Simulation summary

With r²SCAN+rVV10 on rescaled r²SCAN geometries, we obtain for O trapped at a vacancy of Si in Si2Ti (Fddd) (remark: not checked against measurements) a log10 of the vacancies per host atom needed to trap half of the O (100 °C) of -27.9, a log10 of the vacancies per host atom needed to trap half of the O (400 °C) of -15.5 and a log10 of the vacancies per host atom needed to trap half of the O (800 °C) of -9.8.